Calculated properties

crystal & symmetry & method & energy relative to the R-3 structure [meV/atom] \\
\hline
potassium hexafluorotantalate(V) & Fm3̄m & r²SCAN+rVV10 & 0.01 \\
LiNbO3-type zinc metatitanate & R3c & SOGGA & 26.98 \\